DFT results

We ran HSE06 on Mn2AgAl3 (space group P4/mmm) and found that its electronic DOS in a window of about ±0.4 eV centered on the Fermi energy is 0.292 states/eV per atom, its spin polarisation of the electronic states near the Fermi level is -25.62 % and its largest on-site spin moment is 3.797 μB.
We ran WC on Cu2NiI4 (space group I-42m) and found that its electronic DOS in a window of about ±0.4 eV centered on the Fermi energy is 0.732 states/eV per atom and its largest on-site spin moment is 0.869 μB.
When FeMoAl (space group P-3m1) is calculated with r2SCAN+SOC (remark: not the ground state), the electronic DOS in a window of about ±0.4 eV centered on the Fermi energy is 0.566 states/eV per atom, the largest on-site spin moment is 2.256 μB and the largest magnitude of the atomic orbital moment μL is 0.033 μB.
We ran r2SCAN on ordered Sc2TiMg0.5Zn0.5N (space group I4/mmm) and found that its electronic DOS in a window of about ±0.4 eV centered on the Fermi energy is 0.579 states/eV per atom and its highest Γ-point phonon frequency of the simulation cell is 541.3 cm⁻¹.